First-principles data

Within HSE06 hybrid DFT, the (101) surface of Nb5VW4 in P4/mmm (9.4 Å film) is found to have an electron work function of 3.83 eV. V substituting for Al in wurtzite AlN in P63mc (1 in 36) was studied in HSE06 hybrid DFT (remark: doubtful), where its calculated widest band gap in the vicinity of the Fermi level equals 3.504 eV. Experiment gives undoped AlN (2H, P63mc) a band gap of 6.2 eV (300 K). A substitutional In impurity at the Au site (In(Au)) (8-fold site) in Ca2Au3Zn4Sn in #21 (on 1 of 9 sublattice sites) was studied in WC, where its density of states within about 0.4 eV of the Fermi energy equals 0.402 states/eV per atom. Within HISS, a neutral Co vacancy (V(Co)) (next to 5 Ag, 2 Co and 5 Cu) in Co3Ag2Cu3 in #8 (24-site supercell) is found to have a density of states within about 0.4 eV of the Fermi energy of 0.243 states/eV per atom, a near-EF spin polarization of -13.60 %, a total spin moment ms of the cell of 15.69 μB and a largest single-site spin moment (m_max) of 1.998 μB. Within DFT (PBEsol), the (1 1 1) Hf3Si surface in #221 (9.7-Å-thick slab) is found to have an electron work function of 4.30 eV. Within HSE06 hybrid DFT, neutral P on the Cu site (P(Cu)) in UCu2P2O10 in #12 (30-site supercell) (remark: doubtful) is found to have a calculated widest band gap in the vicinity of the Fermi level of 0.960 eV, a total spin moment ms of the cell of 0.000 μB and a largest single-site spin moment (m_max) of 1.059 μB. Within HSE06 hybrid DFT, Te substituting for Br in Sr2CuO2Br in R-3m (1 in 4) is found to have a calculated widest band gap in the vicinity of the Fermi level of 3.780 eV, a calculated energy gap between occupied and unoccupied states of 0.000 eV, a total spin moment ms of the cell of 1 μB and a largest single-site spin moment (m_max) of 0.462 μB. Within PET-OMat-S (machine-learned potential), Zr4SiC2P in #187 is found to have a cell volume per atom of 16.1 Å³ per atom. Within HSE06 hybrid DFT, Mg2Co3Ga in #166 is found to have a density of states within about 0.4 eV of the Fermi energy of 0.303 states/eV per atom, a near-EF spin polarization of -8.43 % and a largest single-site spin moment (m_max) of 1.960 μB. Within MACE-MPA-0 (machine-learned potential), HfTiCrIr in #139 is found to have a cell volume per atom of 15.7 Å³ per atom. Within r2SCAN+SOC, a neutral Nb vacancy (V(Nb)) (site 3 of 5) in HfNb11 in #12 (36-site supercell, μ_Nb at the Nb-rich limit) (remark: doubtful: it includes the strain energy of another functional's geometry) is found to have a formation energy of 2.68 eV. Within DFT-LDA, Bi2As2Se4TeS in P2/m (remark: doubtful: it includes the strain energy of another functional's geometry) is found to have a ΔE_mix vs. R-3m BiAsSe2Te and R-3m BiAsSe2S of 18.78 meV/atom.